| compound | symmetry | system | functional | remark | result |
|---|---|---|---|---|---|
| BaYb2NiO5 | - | (100) film, about 7 Å thick, with Pt for the outermost Ni | r2SCAN | doubtful; 4f levels left out | IP 2.59 eV |
| rhombohedral LaIrNi₂ | R3m | - | PBEsol | without LO-TO splitting | highest optical phonon frequency at Γ 260 1/cm |